Task: estimate the r2SCAN+rVV10 result for polar orthorhombic (Pca21) ZrO2 with La on 12.5% of the cation sites and compensating vacancies on 3.12% of the O sites (ε_biax = +2%, (001) film, one Zr28La4O62 SQS, monodomain, axes: 1 long, 3 along P (P = 0 in fluorite)) (remark: not checked against measurements; the polar phase is strongly distorted).
Answer: piezoelectric constant e33 -0.55 C/m2, piezoelectric constant e31 -1.64 C/m2, piezoelectric constant e32 -1.65 C/m2, piezoelectric constant e15 -0.11 C/m2 and piezoelectric constant e24 0.77 C/m2

Q: What does DFT (r2SCAN) give for lithium niobate (space group R3c) (LiNbO3-type, uniaxial compression along [0001], other stress components relaxed)?
A: The interatomic distance of the most elongated Nb-O neighbor pair at 0% strain in compression is 2.135 Å, the interatomic distance of the most elongated Nb-O neighbor pair at 0.8% strain in compression is 2.129 Å, the interatomic distance of the most elongated Nb-O neighbor pair at 2% strain in compression is 2.120 Å, the interatomic distance of the most elongated Nb-O neighbor pair at 4% strain in compression is 2.106 Å, the interatomic distance of the most elongated Nb-O neighbor pair at 6% strain in compression is 2.094 Å and the interatomic distance of the most elongated Nb-O neighbor pair at 8% strain in compression is 2.086 Å.

Task: estimate the rev-vdW-DF2 result for adsorbed SiI3OC(CH3)(CHC(CH3)(O)) on PtSi(011) (Si termination, lattice parameters b < a < c) (remark: this method missed its lab check; a lower, chelated state may have been missed).
Answer: adsorption energy (negative values indicate binding) -2.74 eV and formation energy against CH4(g), H2O(g), SiH4(g), HI(g) and H2(g) 0.17 eV

Q: What does HSE06 on r2SCAN geometries give for an In atom (bonded to 6 O; to 5 O without the defect; 3.59 Å from the defect) at an O vacancy (charge 0; the missing O was bonded to 4 In; nearest metals In at 1.6 Å, In at 1.8 Å, In at 2.2 Å, In at 2.5 Å and In at 3.6 Å) in amorphous In2O3 (remark: such values missed their lab check, which had only other elements; a learned potential made the glass)?
A: The ¹¹⁵In quadrupole coupling C_Q (eQV_zz/h) is 131 MHz.

Q: What does B3LYP-D4/C-PCM with 12 explicit outer waters give for [SnF3(OH)]²⁻ dissolved in water (SS-4 geometry, singlet spin state)?
A: The mean length of the Sn–F bonds is 2.267 Å, the mean Sn–OH bond distance is 2.122 Å, the no. of H-bonds donated to outer H₂O is 1 and the number of hydrogen bonds donated to the solute by outer-shell water molecules is 8.

Task: estimate the ωB97X-D3(BJ) result for gaseous MgH(tBu)⁺ (doublet, cation of: (tert-butyl)hydridomagnesium).
Answer: Hirshfeld atomic charge of Mg 0.69 e, net Hirshfeld charge on the single-atom hydrogen ligand of the central magnesium -0.17 e, Hirshfeld charge on the tert-butyl group 0.49 e, Hirshfeld spin density on Mg 0.10, Hirshfeld spin density on the terminal H of the central Mg atom 0.02 and Hirshfeld spin population on the tert-butyl ligand 0.88

Task: estimate the PBEsol ΔSCF on r2SCAN geometries result for a complex of a substitutional carbon impurity at the oxygen site and a substitutional carbon impurity at the oxygen site in alpha-quartz silica (space group P3_221) (charge 0, atom: C with 1 C at 1.39 Å and 2 Si at 1.87 to 1.89 Å, part of the defect) (remark: such values missed their lab check).
Answer: ΔEB(C 1s) relative to C_Si (q = 0) -7.46 eV

Task: estimate the HSE06 on r2SCAN geometries (VASP) result for substitutional Sb on the Ga site at the (111) extrinsic stacking fault in gallium arsenide (space group F-43m) (in the q = 0 charge state) (remark: not checked against measurements).
Answer: E_seg at the site nearest the fault plane, negative for binding -0.172 eV and segregation energy at the lowest-energy site near the fault (negative = bound) -0.174 eV